Computed values

1. orthorhombic ordered Ba₀.₅Sr₀.₅AgAs₀.₅Sb₀.₅ (space group No. 44): DFT-r2SCAN formation enthalpy -0.90 eV atom⁻¹
2. Co2Cu2Al (space group R-3m): DFT-r2SCAN formation enthalpy 0.11 eV atom⁻¹
3. hexagonal Sc₂S (space group No. 194): mBEEF (remark: doubtful: it includes the strain energy of another functional's geometry) formation enthalpy -1.24 eV atom⁻¹
4. rhombohedral zinc fluorotitanate (ZnTiF₆) (space group No. 148): DFT (LDA) (remark: doubtful: it includes the strain energy of another functional's geometry) formation enthalpy -3.17 eV atom⁻¹
5. hexagonal LaPt₄Ga₆ (space group No. 187): DFT-PBEsol formation enthalpy -0.80 eV atom⁻¹
6. trigonal CsNaPbF₆ (space group No. 149): r²SCAN-L (remark: doubtful: it includes the strain energy of another functional's geometry) formation enthalpy -2.50 eV atom⁻¹
7. monoclinic Sb₂SeTe₂ (space group No. 10): rev-vdW-DF2 formation enthalpy -0.15 eV atom⁻¹
8. Ag2TlAlS4 (space group I-4): DFT-r2SCAN formation enthalpy -0.57 eV atom⁻¹
9. orthorhombic ordered Al₀.₅Ga₀.₅BiO₄ (space group No. 71): WC (remark: doubtful: it includes the strain energy of another functional's geometry) formation enthalpy -1.50 eV atom⁻¹
10. Fe5Ge (space group P-3m1): SevenNet-0 (machine-learned potential) formation enthalpy -0.10 eV atom⁻¹
11. cubic Ti₆Pt₇Al₁₆ (space group No. 225): optB86b-vdW (remark: doubtful: it includes the strain energy of another functional's geometry) formation enthalpy -0.80 eV atom⁻¹
12. cubic trivanadium silicide: PET-OMat-S (machine-learned potential) formation enthalpy -0.47 eV atom⁻¹; vs lab value: formation enthalpy -150.7 kJ/mol (cubic)